We ran GGA-PBEsol on Ca2LaCP (P4mm) (+0.75% biaxial strain in the (001) plane) and found that its DOS near E<sub>F</sub> (about ±0.2 eV) is 0.131 states/eV per atom, its E<sub>strain</sub> is 0.614 meV/atom and its average in-plane normal stress (+ tensile, − compressive) is 0.533 GPa.
When TaSi<sub>3</sub>C<sub>2</sub>Ge<sub>2</sub> (Pm) is calculated with PW91, the DOS near E<sub>F</sub> (about ±0.2 eV) is 0.173 states/eV per atom.
We ran GGA-PBE on Al<sub>3</sub>Co<sub>4</sub>Si (R3) ((0001) biaxial strain, ε = +0.8%) and found that its DOS near E<sub>F</sub> (about ±0.2 eV) is 0.768 states/eV per atom, its spin polarization near E<sub>F</sub> is -1.40 %, its highest spin moment of any atom is 0.473 Bohr magnetons, its E<sub>strain</sub> is 1.374 meV/atom and its average in-plane normal stress (+ tensile, − compressive) is 2.533 GPa.
When Cd2BiAsTe6 (P31m) is calculated with LDA, the DOS near E<sub>F</sub> (about ±0.2 eV) is 0.583 states/eV per atom.
We ran AM05 on NiPtSi<sub>2</sub> (Pmn2<sub>1</sub>) ([010] axis strained uniaxially by -0.5%) and found that its DOS near E<sub>F</sub> (about ±0.2 eV) is 0.265 states/eV per atom.
When CoPtSi (F-43m) is calculated with GGA-PBE, the DOS near E<sub>F</sub> (about ±0.2 eV) is 0.520 states/eV per atom, the mean Fermi speed is 5.574 10⁵ m/s, the G<sub>VRH</sub> is 72.84 GPa, the VRH Young's modulus is 194.9 GPa, the C<sub>11</sub> is 344.3 GPa and the C<sub>12</sub> is 128.5 GPa.
When Sn<sub>2</sub>GePb (Pmm2) is calculated with GGA-PBE, the DOS near E<sub>F</sub> (about ±0.2 eV) is 0.161 states/eV per atom, the mean Fermi speed is 5.964 10⁵ m/s, the G<sub>VRH</sub> is 18.68 GPa, the VRH Young's modulus is 47.44 GPa, the Poisson's ratio from the Hill-averaged bulk and shear moduli is 0.270 and the longitudinal acoustic velocity (polycrystalline average) is 3.118 km/s.
When 1T-palladium ditelluride ((0001) biaxial strain, ε = -0.8%) is calculated with GGA-PBEsol, the DOS near E<sub>F</sub> (about ±0.2 eV) is 0.461 states/eV per atom, the mean Fermi speed is 7.219 10⁵ m/s, the E<sub>strain</sub> is 1.240 meV/atom and the average in-plane normal stress (+ tensile, − compressive) is -1.018 GPa.
We ran GGA-PBEsol on NiPtCo<sub>2</sub>Si<sub>4</sub> (Pm) ((010) in-plane biaxial strain of +2%, no out-of-plane cell relaxation) and found that its DOS near E<sub>F</sub> (about ±0.2 eV) is 0.337 states/eV per atom, its E<sub>strain</sub> is 12.81 meV/atom and its average in-plane normal stress (+ tensile, − compressive) is 7.947 GPa.
When Ru<sub>2</sub>Mo<sub>2</sub>CP<sub>3</sub> (P3m1) is calculated with GGA-PBE, the DOS near E<sub>F</sub> (about ±0.2 eV) is 0.669 states/eV per atom.
We ran GGA-PBEsol on PbCuLiN<sub>2</sub> (P-4m2) (under 12 GPa) (remark: doubtful) and found that its DOS near E<sub>F</sub> (about ±0.2 eV) is 0.113 states/eV per atom.
When MoReS4 (P-6m2) is calculated with rev-vdW-DF2, the DOS near E<sub>F</sub> (about ±0.2 eV) is 0.566 states/eV per atom, the spin polarization near E<sub>F</sub> is 11.59 % and the highest spin moment of any atom is 0.325 Bohr magnetons.
We ran GGA-PBEsol on TiNb<sub>2</sub>C (P6<sub>3</sub>/mmc) and found that its DOS near E<sub>F</sub> (about ±0.2 eV) is 1.182 states/eV per atom.
When WReTe4 (Cm) is calculated with r²SCAN, the DOS near E<sub>F</sub> (about ±0.2 eV) is 0.334 states/eV per atom.
When CoFe<sub>2</sub> (R32) is calculated with SCAN, the DOS near E<sub>F</sub> (about ±0.2 eV) is 1.339 states/eV per atom.
When Fe<sub>2</sub>SeTe (P-3m1) is calculated with GGA-PBE (remark: doubtful), the DOS near E<sub>F</sub> (about ±0.2 eV) is 1.048 states/eV per atom and the spin polarization near E<sub>F</sub> is -38.40 %.
When orthorhombic copper germanium selenide ((001) biaxial strain, ε = +0.5%) is calculated with GGA-PBEsol, the DOS near E<sub>F</sub> (about ±0.2 eV) is 0.157 states/eV per atom and the E<sub>strain</sub> is 0.125 meV/atom.
When silicon carbide (R-3m) is calculated with LDA, the DOS near E<sub>F</sub> (about ±0.2 eV) is 0.139 states/eV per atom.
We ran GGA-PBEsol on ThSbSe (P4/nmm) (remark: doubtful) and found that its DOS near E<sub>F</sub> (about ±0.2 eV) is 0.430 states/eV per atom.
When GaSb<sub>3</sub>Se<sub>2</sub>Te<sub>4</sub> (Cm) is calculated with PBE+D3(BJ) (remark: doubtful: the cells may differ in a second way, such as a distortion that only some of them made, so their differences needn't come from the stated change), the DOS near E<sub>F</sub> (about ±0.2 eV) is 0.184 states/eV per atom.
When neodymium oxyselenide (P-3m1) ((0001) biaxial strain, ε = -1%) is calculated with GGA-PBEsol (remark: doubtful), the DOS near E<sub>F</sub> (about ±0.2 eV) is 4.868 states/eV per atom.
We ran GGA-PBE on Re2S3Te (P3m1) (on the lattice of W2S3Te) and found that its DOS near E<sub>F</sub> (about ±0.2 eV) is 0.727 states/eV per atom, its spin polarization near E<sub>F</sub> is 16.50 % and its highest spin moment of any atom is 0.394 Bohr magnetons.
We ran GGA-PBE on InAgTe2 (P-421m) (+4.5% biaxial strain in the (100) plane, other dimensions held) (remark: doubtful) and found that its DOS near E<sub>F</sub> (about ±0.2 eV) is 0.377 states/eV per atom.
We ran GGA-PBE on NbNiAl2 (I4/mmm) and found that its DOS near E<sub>F</sub> (about ±0.2 eV) is 0.839 states/eV per atom and its mean Fermi speed is 2.771 10⁵ m/s.
When Ni<sub>3</sub>Ru<sub>3</sub>WTi (Pmm2) is calculated with GGA-PBE, the DOS near E<sub>F</sub> (about ±0.2 eV) is 0.964 states/eV per atom.
When TlGaBi2 (P4/mmm) is calculated with LDA, the DOS near E<sub>F</sub> (about ±0.2 eV) is 0.450 states/eV per atom.
When Cd<sub>2</sub>SrPSb (P3m1) is calculated with GGA-PBEsol, the DOS near E<sub>F</sub> (about ±0.2 eV) is 0.034 states/eV per atom.
We ran RPBE on BiGaCu<sub>6</sub> (P-6m2) ((0001) biaxial strain, ε = +0.5%) and found that its DOS near E<sub>F</sub> (about ±0.2 eV) is 0.306 states/eV per atom.
When Mo<sub>2</sub>TaTi (Imm2) ((100) in-plane biaxial strain of +3%, no out-of-plane cell relaxation) is calculated with GGA-PBEsol, the DOS near E<sub>F</sub> (about ±0.2 eV) is 0.872 states/eV per atom, the mean Fermi speed is 4.169 10⁵ m/s, the E<sub>strain</sub> is 39.02 meV/atom and the average in-plane normal stress (+ tensile, − compressive) is 12.76 GPa.
When CoMn (P-6m2) is calculated with LAK, the DOS near E<sub>F</sub> (about ±0.2 eV) is 1.270 states/eV per atom and the mean Fermi speed is 3.166 10⁵ m/s.
When ReNbS<sub>2</sub>Se<sub>2</sub> (R3m) ((0001) in-plane biaxial strain of +3%, no out-of-plane cell relaxation) is calculated with revTPSS (remark: doubtful: the average over energy may be far from the value at the Fermi level itself, and can even change the other way), the DOS near E<sub>F</sub> (about ±0.2 eV) is 0.651 states/eV per atom.
We ran LDA on Al<sub>3</sub>N<sub>2</sub>Sb (P3m1) and found that its DOS near E<sub>F</sub> (about ±0.2 eV) is 0.201 states/eV per atom.